crystal	symmetry	system	method	result
Mg2ZnSeS2	Cmc21	(110) surface	the study of adsorption in HSE06+D4 (starting from r²SCAN's structures)	HSE06+D4 adsorption energy of hydrogen 1.99 eV
tetragonal LaCoAsH	P4/nmm	(100) face	DFT-r2SCAN	E_vac − EF 3.20 eV
cubic HfPtSi	F-43m	-	DFT-r2SCAN	modulus of elasticity in shear 73 GPa; Young's modulus 192 GPa
tetragonal ScPt₂Cu	P4/mmm	-	DFT-r2SCAN	modulus of elasticity in shear 78 GPa; Young's modulus 205 GPa